Simulation summary

PBEsol (partly with r2SCAN force constants) + T-matrix and Boltzmann transport predicts that B on Ge's site in zinc-blende GeSi (space group F-43m) (ordered model, charge -1, no free-carrier scattering, 1e20 defects/cm³, 300 K, relaxation-time approximation) (remark: the same calculation in r2SCAN missed its lab check on dopants that give free carriers; the real, disordered material conducts heat much less well) has a frequency below which phonons carry 50% of the heat of 1.6 THz and a phonon MFP at 50% thermal conductivity accumulation of 940 nm.
PBEsol + Landauer transport predicts that the CsCl-type RuAl(110) / C11b MoSi2(110) junction (from bottom to top, interface supercell of 11:8 surface cells, strain no more than 2.1%, close-packed rows 13° off those of the crystal before) (remark: the same calculation in r2SCAN missed its lab check on sharp joins of pure metals; an idealized interface; sensitive to the cell, as the crystal has few channels) has a resistance–area product (RA) of 9.96 fΩ m², a mean electron reflection coefficient for incidence from the bottom RuAl layer of 95.0 %, a ⟨R⟩ from the top MoSi<sub>2</sub> side of 41.1 % and a Landauer conductance per unit cross-sectional area of 0.06826 ×10¹⁵ S/m².
ωB97M-V//ωB97X-D3(BJ) gives the gas-phase dissociative ionization e⁻ + AlMe(CF3) → AlMe + CF3⁺ + 2 e⁻ (remark: not checked against measurements) a thermodynamic threshold (T = 0 K) of 10.72 eV.
PBE0-D3(BJ) gives the gas-phase reaction GaCl2(Me-amd) → GaCl2 + Me-amd (Me-amd: N,N'-dimethylacetamidinato) (remark: not checked against measurements) a BDE at 298 K of 386.5 kJ mol⁻¹ and an entropy of reaction at 298 K and 1 bar of 175 J/(mol K).
harmonic transition-state theory on optB88-vdW//rev-vdW-DF2 predicts that RuH* + H* → Ru* + H<sub>2</sub>* on the aluminum-terminated (100) surface of RuAl (remark: the same calculation in rev-vdW-DF2 missed its lab check on barriers; the saddle is only one stage's, and another may be higher; DFT didn't follow the whole path) has a log10 of the forward rate coefficient in s⁻¹ per surface site at 200 °C, for unit coverages of the reactants of 9.2, a log10 of the forward rate coefficient in s⁻¹ per surface site at 300 °C, for unit coverages of the reactants of 10.5 and a log10 of the forward rate coefficient in s⁻¹ per surface site at 400 °C, for unit coverages of the reactants of 11.4.
rev-vdW-DF2 predicts that WF6 adsorbed on bare CoSi2(111), ending in a Si-Co-Si trilayer (coverage 0.91 per nm², intact) (remark: not checked against measurements; at best metastable, as a reacted form is lower in r2SCAN+rVV10) has an adsorption energy (negative if bound) of -0.26 eV.
HSE06 on r2SCAN+rVV10 geometries predicts that polar orthorhombic (Pca21) ZrO2 with Sc on 6.25% of the cation sites, compensating vacancies on 1.56% of the O sites and uncompensated vacancies on 1.56% of the O sites (stress-free, one quasi-random Zr30Sc2O62 cell, uniform polarization reversal with oxygen crossing the cation planes, through Pbcm) (remark: not checked against measurements) has a switching barrier E<sub>b</sub> of 163.4 meV per formula unit.
LDA on r2SCAN+rVV10 geometries gives a shorted capacitor of tetragonal (P4mm) KNbO3 (001) between V(001) electrodes (17 cation planes thick, ending in NbO2, bcc V strained to fit the film, abrupt single-domain model) (remark: the same calculation in HSE06 missed its lab check; the electrode is strained by up to 5.8%; sensitive to spin; carriers spilled into the film in r2SCAN+rVV10, so barriers and fields reflect a pinned band edge, not the interface) an n-type SBH (polarization away from the interface) of 0.33 eV, an electron barrier height for polarization directed toward the interface of -0.35 eV, a hole Schottky barrier height with polarization pointing away from the interface of 1.19 eV and a Φ<sub>p</sub> (P pointing toward the interface) of 1.87 eV.